First-principles data

| Crystal | Case | Method | Remark | ΔRA relative to the clean boundary [fΩ m²] | Areal resistance [fΩ m²] | Mean electron reflection probability [%] | Landauer G/A [×10¹⁵ S/m²] |
|---|---|---|---|---|---|---|---|
| Al solute at the Σ9 (114)[1-10] STGB in fcc Cu | replacing Cu, 0.92 solute atoms per nm² | r2SCAN + Landauer transport | this method missed its lab check on pure metals' clean boundaries; a lower structure may exist; may not be converged | 0.013 | 0.130 | 12.9 | 0.9866 |
| Al at the (10-11)[1-210] symmetric tilt grain boundary in hcp Ru | substituting for Ru, 2.53 solute atoms per nm² | r2SCAN + Landauer transport | this method missed its lab check on pure metals' clean boundaries; may not be converged | 0.281 | 0.565 | 47.9 | 0.8466 |
| Ru segregated to the Σ3 (111)[1-10] symmetric tilt GB in body-centred cubic Mo | replacing Mo, 2.91 solute atoms per nm² | LAK + Landauer transport | the same calculation in r2SCAN missed its lab check on pure metals' clean boundaries; may not be converged | 0.175 | 0.982 | 53.3 | 0.5432 |
| N solute at the Σ9 (221)[1-10] STGB in fcc Ir | interstitial solute, 2.25×10¹⁴ atoms/cm² | LAK + Landauer transport | the same calculation in r2SCAN missed its lab check on pure metals' clean boundaries; may not be converged | 0.053 | 0.727 | 58.4 | 0.8025 |